Computed values

Calculations on ZrNbFe2AsP (Pmn21) with HSE06 yield a density of states within about 0.4 eV of the Fermi level of 0.433 states/eV per atom.
With HSE06, we obtain for the neutral vanadium vacancy in Hf₃VAl₂C₂ (P3m1) (32-atom host supercell) a density of states within about 0.4 eV of the Fermi level of 0.263 states/eV per atom.
With BEEF-vdW, we obtain for a neutral Cu vacancy (site 2 of 3) in Sr2Cu4AsSb3 (P-4m2) (30-atom cell) a density of states within about 0.4 eV of the Fermi level of 0.343 states/eV per atom.
Calculations on Chevrel-phase KMo₆S₈ with r²SCAN+D3(BJ)-ATM+SOC yield a density of states within about 0.4 eV of the Fermi level of 0.554 states/eV per atom.
Calculations on Ru₃NiAl₄ (I4/mmm) with HSE06 (remark: doubtful) yield a density of states within about 0.4 eV of the Fermi level of 0.298 states/eV per atom.
With MS-B86bl, we obtain for cadmium replacing tin (5-fold site) in Ca₂Pt₄AuSn₃ (C222) (1 out of 9) a density of states within about 0.4 eV of the Fermi level of 0.404 states/eV per atom.
Calculations on neutral antisite titanium on the zirconium sublattice (site 3 of 3) in Zr₃TiMoC₅ (Cm) (30-atom host supercell) with PBEsol (remark: doubtful: the cells may differ in a second way, such as a distortion that only some of them made, so their differences needn't come from the stated change) yield a density of states within about 0.4 eV of the Fermi level of 0.241 states/eV per atom.
Calculations on the neutral carbon vacancy (next to 6 Hf) in Hf₂Nb₂VC₅ (R3̄m) (40-atom host supercell) with mBEEF yield a density of states within about 0.4 eV of the Fermi level of 0.369 states/eV per atom.